DFT results

r2SCAN meta-GGA run on Zr2Fe2GeSiC (space group No. 8) finished: rigidity modulus = 94.2 GPa, Young's modulus of elasticity = 237 GPa, Poisson's ratio (μ) = 0.26, ρ = 6.72 g/cm^3, bulk modulus of elasticity = 161 GPa, A^U = 0.59
r²SCAN with spin–orbit coupling run on KTl2SbBr6 (space group No. 146) finished: valence-band spin splitting Δ_v = 7 meV, valence-band spin-splitting coefficient α = 0.09 eV Å, conduction-band spin splitting = 14 meV, spin-splitting coefficient α for conduction electrons = 0.16 eV Å